With HSE06@PBE, we obtain for coesite (SiO2) in C2/c (-4.5% biaxial strain in the (001) plane, other dimensions held) a calculated electronic band gap of 8.08 eV. Measurements on unstrained SiO2 (α-quartz, P3121) find a band gap of 8.9 eV.

Calculations on In5AlP4As2 in P3m1 (biaxially strained by -3% in the (0001) plane, cell otherwise fixed) with r²SCAN yield a calculated electronic band gap of 1.06 eV.